With GGA-PBEsol, we obtain for KCuO2 (Cmcm) (remark: without LO-TO splitting) a highest phonon wavenumber at q = 0 (without LO–TO splitting) of 665 cm⁻¹.
With GFN1-xTB (tight binding), we obtain for AlB7As8 (Imm2, no. 44) (remark: doubtful: it relaxed to a cell whose proportions differ from the given one's by over 8%) a mean density of states in a window of roughly ±0.4 eV centred on E_F of 0.118 states/eV per atom.
Calculations on BiTaK2O6 (P4/mmm, no. 123) with MACE-MPA-0 (machine-learned potential) yield a bulk modulus of 111 GPa.
Calculations on a two-dimensional structure of ordered MoSe0.5S1.5 (uniaxial strain of +2.4% parallel to the shortest primitive vector, no Poisson relaxation) with GGA-PBEsol yield a mean NN distance of 2.408 angstrom, a vertical distance between the top and bottom atoms of 3.246 angstrom, a shortest Mo–neighbor distance in the first coordination shell of 2.381 angstrom and a longest Mo bond length in the first coordination shell of 2.526 angstrom.
With SevenNet-0 (machine-learned potential), we obtain for PdPt3Ge2Si2 (Pm, no. 6) ((001) biaxial strain, ε_∥ = +3%, ε_⊥ = 0) a strain-induced change in total energy of 21.88 meV atom⁻¹ and a mean in-plane stress (negative in compression) of 6.827 GPa.
With r²SCAN, we obtain for CuLaSrO4 (I4mm, no. 107) (biaxial ε_∥ = +3%, (001) plane) a lattice parameter a of 3.959 angstrom, a lattice constant c of 12.13 angstrom, a crystal density of 6.186 g/cm3, a mean NN distance of 2.102 angstrom, a shortest La–neighbor distance in the first coordination shell of 2.324 angstrom and a longest La bond length in the first coordination shell of 2.814 angstrom.
Calculations on Ag6BiSbO8 (P2) with GGA-PBEsol yield a V/N of 14 Å³/atom.
With r²SCAN, we obtain for ordered Mg0.2Zn0.8O (I-4m2, no. 119) (-2.25% uniaxial deformation along [001]) an average strain perpendicular to the loading direction of 1.007 %.
With GGA-PBE, we obtain for BiTiLa2O6 (R3, no. 146) (at 2 GPa) (remark: doubtful: the run may have ended in a false, metastable or unconverged electronic or spin state) a largest atomic spin magnetic moment of 0.000 μ_B.
With MACE-MPA-0 (machine-learned potential), we obtain for Cu12Sn2SiGe (Fmm2) (-3% biaxial strain in the (010) plane) a strain-induced change in total energy of 8.373 meV atom⁻¹ and a mean in-plane stress (negative in compression) of -2.881 GPa.
Calculations on ordered Ge0.25Si0.75O2 (Immm, no. 71) ((001) biaxial strain, ε_∥ = +2.25%, ε_⊥ = 0) with GGA-PBEsol yield a calculated energy gap of 3.3 eV.
Calculations on ordered Sn0.75Si0.25 (P-4m2, no. 115) (+1.6% strain along [110], no Poisson relaxation) with r²SCAN yield a calculated energy gap of 0.0 eV.
With r²SCAN, we obtain for K8CrO6 (P63cm) a largest atomic spin magnetic moment of 1.860 μ_B.
With HSE06@PBE, we obtain for ordered In0.5Ga0.5S (P-3m1, no. 164) a calculated lowest direct band-gap energy E_dir of 1.690 eV.
With PET-OMat-S (machine-learned potential), we obtain for cubic tetranickel nitride a polycrystalline shear modulus in the Voigt-Reuss-Hill approximation of 63.88 GPa, an isotropic Young's modulus in the Voigt–Reuss–Hill (VRH) scheme of 173.3 GPa, a stiffness matrix element C11 of 337.0 GPa, a stiffness matrix element C12 of 133.6 GPa and a stiffness matrix element C44 of 46.36 GPa.
With GW (G0W0 from PBE), we obtain for ordered RbCl0.8I0.2 (P4/mmm, no. 123) a calculated energy gap of 6.2 eV.